| Compound | Space group | Case | Method | Remark | Result |
|---|---|---|---|---|---|
| Ir2RhAl4 | R-3m | - | r2SCAN | - | length of lattice vector a 4.203 Å; c-axis lattice parameter 20.25 Å; density ρ 9.572 g/cc; average nearest-neighbor distance ⟨dNN⟩ 2.518 Å |
| Cu2CdGeS3Se | Cm | - | SCAN | - | hole conductivity effective mass (directional harmonic mean) 0.324 m_0 |
| WNiCoCu | No. 216 | - | LDA | doubtful | magnetization M 0.00 Bohr magnetons per atom |
| D019 WCo3 | No. 194 | (0001) biaxial strain, ε∥ = +2.4%, ε⊥ = 0 | PBEsol | - | DOS near EF (about ±0.2 eV) 0.724 states/eV per atom; spin polarization ratio near the Fermi energy -13.10 %; largest local magnetic moment (spin contribution) 0.358 Bohr magnetons; average in-plane normal stress (+ tensile, − compressive) 15.54 GPa |
| CaV2O6 | No. 162 | - | r2SCAN | - | atomic volume 11.8 Å³ per atom |
| La3Tl4Sn2 | No. 12 | - | PBEsol | - | DOS near EF (about ±0.2 eV) 0.333 states/eV per atom |
| LiMgLa2Ru2Si4 | No. 21 | biaxial ε∥ = -1.5%, (001) plane | vdW-DF2 | - | atomic volume 19.4 Å³ per atom |
| CrPt3Te8 | No. 12 | - | rev-vdW-DF2 | - | magnetization M 0.23 Bohr magnetons per atom |